First-principles data

Within r2SCAN+U+rVV10, K3InCr2Cl9 (P-3m1, no. 164) is found to have a V/N of 25.6 Å3/atom.

Cs3LiSc2Cl9 (P-3m1, no. 164) was studied in r2SCAN+rVV10, where its V/N equals 26.7 Å3/atom.

YbPSe4 (P-1, no. 2) was studied in r2SCAN+rVV10, where its V/N equals 26.1 Å3/atom.

Rb2ZnSnF6 (Fm-3m) was studied in r²SCAN, where its V/N equals 16.9 Å3/atom.